amorphous In2O3 (in cells of 150 atoms)
functional: r2SCAN
remark: a learned potential made the glass; sensitive to soft modes
ionic part of the static dielectric constant: 12.4